* Mg4PtAu (R-3m): r2SCAN meta-GGA N(EF) 0.33 per eV per atom
* rhombohedral La3Pt8Zn (R3m, rhombohedral): r2SCAN meta-GGA N(EF) 0.41 per eV per atom
* Ba2CeMg2Bi4 (C2/m): r²SCAN+rVV10 N(EF) 0.17 per eV per atom
* orthorhombic LaY2Sb (Cmcm, orthorhombic): r²SCAN+rVV10 N(EF) 0.67 per eV per atom
* hexagonal CeNi5In (P63/mmc, hexagonal): r2SCAN meta-GGA N(EF) 0.93 per eV per atom
* Sc2WMoC3 (Cm): r2SCAN meta-GGA N(EF) 0.29 per eV per atom
* NiPd2Zn3 (P-3m1): r2SCAN meta-GGA N(EF) 0.49 per eV per atom
* tetragonal SrPtGaGe2 (I-4m2, tetragonal): r2SCAN meta-GGA N(EF) 0.24 per eV per atom
* Cu6Au (R-3m): r2SCAN meta-GGA N(EF) 0.30 per eV per atom
* rhombohedral BaCo6Ga12 (R-3m, rhombohedral): r2SCAN meta-GGA N(EF) 0.47 per eV per atom
* monoclinic LaMoON2 (P21/c, monoclinic): r2SCAN meta-GGA N(EF) 0.14 per eV per atom
* monoclinic Ca2IrGa2 (C2/c, monoclinic): r2SCAN meta-GGA N(EF) 0.62 per eV per atom
* Y2Mn3RuGe4 (P-4m2): r2SCAN meta-GGA N(EF) 0.31 per eV per atom
* Sc4Ge2N (I4/mmm): r2SCAN meta-GGA N(EF) 0.70 per eV per atom
* rhombohedral Sn4Bi (R-3m, rhombohedral): r²SCAN+rVV10 N(EF) 0.54 per eV per atom
* monoclinic Y2IrSi2 (C2/m, monoclinic): r2SCAN meta-GGA N(EF) 0.36 per eV per atom